Simulation summary

Formula, Symmetry, System, Theory, Remark, net magnetic moment μ [μB/atom]
intermetallic RhCo3Pt2, No. 10, -, BLYP+SOC, -, 1.1
cobalt chromium sulfide Co2CrS4, No. 111, -, rVV10, -, 0.3
iron nickel phosphide FeNiP, No. 189, -, SCAN+rVV10, -, 0.7
iron molybdenum germanide Fe3Mo3Ge2, No. 155, -, LDA, -, 0.4
RhPdAg4, Pmmm, -, PBEsol+SOC, -, 0.1
Mn3HgS2Te2, No. 156, -, PBEsol+SOC, not the ground state, 1.9
antiperovskite Mn3PtN, -, cell parameters taken from Mn3CuN, HSE06, -, 2.4
VMo3S2Se6, No. 156, -, MS-PBEl, -, 0.1